DFT results

Task: estimate the HSE06 result for Th₂N₂S (#164).
Answer: theoretical band gap 2.40 eV

Q: What does r2SCAN linear response give for KFeO2 (P3221)?
A: The magnon bandwidth from linear-response theory is 185 meV, the linear-response Curie–Weiss temperature ΘCW is -1524 K and the magnon velocity vm calculated by the linear-response method is 61.7 km s⁻¹.

Task: estimate the PBEsol+DMFT at 600 K with a fixed double counting, paramagnetic result for MgMnNiGa intermetallic (#216) (double counting: fixed, kelvin: 600).
Answer: energy gap from paramagnetic DMFT 0.0 eV, maximum persistent local moment μ_loc (one Cartesian component, paramagnetic DMFT) 3.2 μ_B and max. local √⟨m_z²⟩ (DMFT) 3.35 μ_B

Task: estimate the r2SCAN+rVV10 result for lithium vanadium oxide (Li₃VO₄) (#31).
Answer: total magnetic moment per atom 0.00 μ_B/atom

Task: estimate the HSEsol result for RbK2Cd3Sb3 (P-62m).
Answer: theoretical band gap 0.61 eV

Q: What does PBE give for sodium iron oxide (NaFe₃O₅) (#9)?
A: The total magnetic moment per atom is 0.00 μ_B/atom.

Q: What does r2SCAN give for nickel rhodium oxide (Ni₃RhO₆) (#146)?
A: The theoretical band gap is 0.00 eV.

Task: estimate the r2SCAN result for manganese cobalt phosphide (MnCoP) (#62).
Answer: site magnetic moment (max.) 3.14 μ_B, magnitude of the spin polarization at the Fermi level 48 % and E(lowest non-FM order) − E(FM) 50 meV per magnetic atom